Computed values

## low-density a-InGaZnO$_{4}$ model with ρ = 4.75 g·cm⁻³, Zn atom (bonded to 4 O; 2.89 Å from the defect) at interstitial H (charge +1; as a hydroxyl; nearest metals In at 2.5 Å, In at 2.6 Å, In at 2.7 Å, Zn at 2.9 Å and Ga at 3.2 Å)
HSE06 on r2SCAN geometries results
remark: such values missed their lab check; a learned potential made the glass
nuclear quadrupole coupling constant C_Q of ⁶⁷Zn: 34.2 MHz